We ran PET-OMAD-S (machine-learned potential) on a neutral Y-on-Pd antisite (site 4 of 5) in Y3TaPd12 in P4/mmm (32-atom cell, from the pure elements) and found that its defect formation energy is 1.00 eV.
We ran GGA-PBEsol on a neutral missing silver atom (v(Ag)) (site 1 of 2) in Y4AuAg3 in P4/mmm (32-atom cell, from the pure elements) and found that its defect formation energy is 1.47 eV.
We ran HSE06 on a neutral missing nitrogen atom (v(N)) (site 2 of 2) in Hf8C3N3S2 in P-3m1 (48-atom cell, from the pure elements) (remark: doubtful: it includes the strain energy of another functional's geometry) and found that its defect formation energy is 3.28 eV.
We ran GGA-PBEsol on a neutral missing nickel atom (v(Ni)) (next to 8 Ni and 4 Sb) in HfNi6Sb in P4/mmm (32-atom cell, from the pure elements) and found that its defect formation energy is 0.84 eV.
When a neutral missing antimony atom (v(Sb)) (site 1 of 3) in In7P4Sb3 in P1 (28-atom cell, from the pure elements) is calculated with r²SCAN, the defect formation energy is 2.22 eV.
We ran PET-OMat-S (machine-learned potential) on a neutral indium interstitial (In(i)) in InGa2B2As5 in Cm (30-atom cell, from the pure elements) and found that its defect formation energy is 1.23 eV.
When a neutral N vacancy (next to 2 Ti and 4 Zr) in ZrTi2N3 in I4/mmm (30-atom cell, from the pure elements) is calculated with vdW-DF2 (remark: doubtful: it includes the strain energy of another functional's geometry), the defect formation energy is 2.91 eV.
We ran SOGGA on the neutral helium interstitial (He(i)) in Y4Zn3In in R-3m (32-atom cell, from the pure elements) (remark: doubtful: it includes the strain energy of another functional's geometry) and found that its defect formation energy is 1.75 eV.
When a neutral rhodium antisite on the zinc site (Rh(Zn)) in BaRh2Zn in R3m (32-atom cell, from the pure elements) is calculated with BEEF-vdW (remark: doubtful: it includes the strain energy of another functional's geometry), the defect formation energy is 0.78 eV.
When a neutral missing silicon atom (v(Si)) in Fe3Co4Si in I4/mmm (32-atom cell, from the pure elements) is calculated with GGA-PBEsol (remark: doubtful), the defect formation energy is 3.07 eV.
When a neutral missing nitrogen atom (v(N)) (next to 2 Ti and 4 W) in Ti2TaW3N6 in Pmm2 (24-atom cell, from the pure elements) is calculated with PET-OMAD-S (machine-learned potential), the defect formation energy is 2.83 eV.
We ran PET-OMAD-S (machine-learned potential) on a neutral Ga vacancy in Zr4IrGa in P4/mcc (24-atom cell, from the pure elements) and found that its defect formation energy is 2.48 eV.
We ran r2SCAN+D3(BJ)+SOC on a neutral niobium antisite on the scandium site (Nb(Sc)) in ScNb2Si2 in P4/mbm (30-atom cell, from the pure elements) and found that its defect formation energy is 0.15 eV.
We ran GGA-PBEsol on a neutral missing bromine atom (v(Br)) (next to 2 K, 3 Rb and 1 Tl) in Rb2KTlBr4 in P2/m (32-atom cell, from the pure elements) and found that its defect formation energy is 3.88 eV.
We ran HSE06 on a neutral nickel antisite on the titanium site (Ni(Ti)) in E-phase TiNiSi (24-atom cell, from the pure elements) (remark: doubtful: it includes the strain energy of another functional's geometry) and found that its defect formation energy is 2.25 eV.
When a neutral missing aluminum atom (v(Al)) (next to 8 Al and 4 Ti) in TiAgAl2 in P4mm (32-atom cell, from the pure elements) is calculated with SevenNet-0 (machine-learned potential), the defect formation energy is 1.27 eV.
We ran PET-OMat-S (machine-learned potential) on a neutral cobalt antisite on the iron site (Co(Fe)) in Zr4FeCo in I422 (24-atom cell, from the pure elements) and found that its defect formation energy is -0.36 eV.
When a neutral missing tellurium atom (v(Te)) in Cs2TeI4 in I4/mmm (28-atom cell, from the pure elements) is calculated with GGA-PBEsol (remark: doubtful), the defect formation energy is 1.88 eV.
We ran HSE06 on a neutral Si vacancy (site 5 of 7) in Si15C in Cmm2 (32-atom cell, Si-rich) (remark: doubtful: it includes the strain energy of another functional's geometry) and found that its defect formation energy is 3.46 eV.
When a neutral titanium antisite on the tantalum site (Ti(Ta)) (8-fold site) in TiTa in P4/mmm (32-atom cell, Ti-rich) is calculated with MACE-MPA-0 (machine-learned potential), the defect formation energy is 0.22 eV.
When a neutral B interstitial in BaMgGa3 in I-4m2 (25-atom cell, from the pure elements) is calculated with WC (remark: doubtful: it includes the strain energy of another functional's geometry), the defect formation energy is 2.05 eV.
When a neutral missing oxygen atom (v(O)) (site 2 of 4) in Lu2ZnO4 in C2/m (28-atom cell, from the pure elements) is calculated with r2SCAN+D3(BJ), the defect formation energy is 5.48 eV.
We ran r²SCAN on a neutral missing copper atom (v(Cu)) in PtPd6Cu in Fm-3m (32-atom cell, from the pure elements) (remark: doubtful) and found that its defect formation energy is 1.16 eV.
When a neutral strontium antisite on the tantalum site (Sr(Ta)) (site 1 of 2) in NaSr2Ta3O9 in P-3m1 (45-atom cell, from the pure elements) is calculated with MS0 (remark: doubtful: it includes the strain energy of another functional's geometry), the defect formation energy is 0.40 eV.